| Formula | Symmetry | System | Functional | Remark | Formation energy [eV] |
|---|---|---|---|---|---|
| La2PdAs2 | P63/mmc | neutral As-on-Pd antisite, 30-atom cell, from the pure elements | hybrid DFT (HSE06) | doubtful: it includes the strain energy of another functional's geometry | 1.87 |
| Mo1 Ta3 | P4/nmm, No. 129 | neutral Mo vacancy defect (Vac(Mo)), tantalum-rich, 32 atoms/cell | PET-OMat-S (machine-learned potential) | - | 2.49 |
| B3 Ba4 N6 Sr1 | Im-3m, No. 229 | neutral N vacancy defect (Vac(N)), 28-atom supercell, referenced to the pure elements | MACE-MPA-0 (machine-learned potential) | - | 4.02 |
| C6 Hf1 Ta5 | P-3m1, No. 164 | neutral Hf vacancy defect (Vac(Hf)), 48-atom supercell, referenced to the pure elements | r²SCAN+SOC | doubtful: it includes the strain energy of another functional's geometry | 5.90 |